| crystal | case | method | result |
|---|---|---|---|
| isolated neutral B–Cr atom pair | lowest electronic state found, spin-unrestricted | scalar-relativistic r²SCAN | expectation value of S² (0.1 Å apart) 0.75; expectation value of S² (0.125 Å apart) 0.75; expectation value of S² (0.15 Å apart) 0.75; expectation value of S² (0.2 Å apart) 0.75; expectation value of S² (0.25 Å apart) 0.75; expectation value of S² (0.3 Å apart) 0.75 |
| isolated neutral Cl–Sc atom pair | lowest electronic state found, spin-unrestricted | scalar-relativistic r²SCAN | expectation value of S² (0.15 Å apart) 0.91; expectation value of S² (0.2 Å apart) 0.25; expectation value of S² (0.25 Å apart) 0.00; expectation value of S² (0.3 Å apart) 2.00; expectation value of S² (0.35 Å apart) 0.00; expectation value of S² (0.4 Å apart) 0.00 |